Calculations on the gas-phase dissociation Ti(OEt)3 → Ti(OEt)2 + OEt with r2SCAN-D4//ωB97X-D3(BJ) (remark: not checked against measurements; a structure keeps a stray imaginary mode) yield a dissociation energy at 0 K of 4.55 eV.
With B2GP-PLYP-D3(BJ)//ωB97X-D3(BJ), we obtain for the gas-phase dissociation AlCl2(SMe) → AlCl(SMe) + Cl (remark: not checked against measurements) a dissociation energy at 0 K of 4.94 eV.
With r2SCAN-D4//ωB97X-D3(BJ), we obtain for the gas-phase dissociation SiCpF2 → SiCpF + F (remark: not checked against measurements) a dissociation energy at 0 K of 4.52 eV.
With CCSD(T)//ωB97X-D3(BJ), we obtain for the gas-phase dissociation YOBr → YO + Br (remark: not checked against measurements) a dissociation energy at 0 K of 4.03 eV.